Computed values

| Compound | Space group | System | Method | Remark | Result |
|---|---|---|---|---|---|
| Pd₄Ag(001) surface | Immm | 20.8 Å slab | rVV10 | doubtful: it includes the strain energy of another functional's geometry | surface formation energy 1.89 J/m2 |
| SrMg₂ScAu₄ | R-3m | neutral vacant Mg site (Va_Mg), 32-atom simulation cell, with respect to the elemental phases | mBEEF | doubtful: it includes the strain energy of another functional's geometry | formation energy E_f 1.76 eV |
| Mg5Si3 | I4/mcm | Zn substituting for Mg (5-fold site), 1 in 40 | GGA-PBEsol | doubtful: the cells may differ in a second way, such as a distortion that only some of them made, so their differences needn't come from the stated change | DOS within ~0.4 eV of EF 0.343 states/eV per atom |
| TaSn₃SSe₇ | Pm | - | r2SCAN+D3(BJ) | - | ΔEf -0.56 eV per atom |
| MoCo₂Ni | I-4m2 | - | EAM (force field) | - | C11 115.8 GPa; C12 193.9 GPa; C13 137.2 GPa; C33 183.6 GPa; C44 86.00 GPa |
| Ag₄Sn₂Se₅(10-11) surface | R-3m | 7.2 Å slab | GGA-PBEsol | - | DOS within ~0.2 eV of EF 0.529 states/eV per atom |
| 2H-AgAlO₂ | - | Se-for-O substitution (Se_O), site fraction 1/16 | r²SCAN | doubtful | ΔE_sub 5.46 eV |
| Zr₃Ir | Pm-3n | - | BEEF-vdW | - | DOS within ~0.4 eV of EF 1.256 states/eV per atom |
| GeSc2Te4 | I-4m2 | (100) surface, 8.7 Å film | PET-OMAD-S (machine-learned potential) | - | surface formation energy 0.34 J/m2 |
| SrPtGa₆ | P4/mmm | neutral Pt on the Ga site (Pt_Ga) (5-fold site), 32-atom simulation cell, with respect to the elemental phases | GGA-PBEsol | - | formation energy E_f -1.14 eV |
| ZrPdSb(001) surface | Pnma | 15.8 Å slab | HSE | doubtful: it includes the strain energy of another functional's geometry | surface formation energy 1.63 J/m2 |
| Y₄P₃Se | I4/mmm | Bi-for-Y substitution (Bi_Y) (next to 5 P and 1 Se), site fraction 1/16 | HSE | - | ΔE_sub 4.70 eV |
| L12 ScIr₃ | - | Hf-for-Sc substitution (Hf_Sc), site fraction 1/8 | SevenNet-0 (machine-learned potential) | - | ΔE_sub -0.81 eV |
| PtAg₂Cu₃ | Pmmm | - | SevenNet-0 (machine-learned potential) | - | volume per atom 14.7 Å³ per atom |
| TiTa₂Nb₂ | C2/m | - | r²SCAN | - | volume per atom 17.8 Å³ per atom |
| Ti₃AlC | R-3m | Cr-for-Al substitution (Cr_Al), site fraction 1/7 | GGA-PBEsol | - | DOS within ~0.4 eV of EF 0.635 states/eV per atom |
| RhIn₅ | I4/mcm | Pb-for-In substitution (Pb_In) (10-fold site), site fraction 1/20 | OFR2 | doubtful | DOS within ~0.4 eV of EF 0.397 states/eV per atom |
| ThOI₂ | R3m | free-standing 2D crystal, 4L | r2SCAN+D3(BJ) | - | IP 6.03 eV |
| MgLa₂Sn₉ | P4/mmm | - | HSE12s | - | DOS within ~0.4 eV of EF 0.429 states/eV per atom |
| Li₃PS₂O₂ | Fmm2 | - | HSE | - | theoretical electronic band gap 4.47 eV |
| AuCu₅Sn₃Bi₃ | P3m1 | neutral Au on the Cu site (Au_Cu) (site 1 of 5), 36-atom simulation cell, with respect to the elemental phases | vdW-DF-C09 | doubtful: it includes the strain energy of another functional's geometry | formation energy E_f -0.23 eV |
| Cs₂ZnSnTe₄(100) surface | I-42m | 4.5 Å slab | HSE12s+SOC | - | theoretical smallest direct gap 2.205 eV |
| thortveitite-type Sc₂Ge₂O₇ | C2/m | vanadium-for-Ge substitution, 25% V substitution | AM05 | - | M_tot per cell 1 Bohr magnetons; maximum local spin moment 0.886 Bohr magnetons |
| Ga₃N₂As | P3m1 | neutral vacant N site (Va_N) (site 3 of 4), 36-atom host supercell | r2SCAN+SOC | - | DOS within ~0.4 eV of EF 0.137 states/eV per atom |